Simulation summary

crystal, symmetry, functional, theoretical band gap [eV]
HgBeS2, R3m, HSE06@PBE, 1.87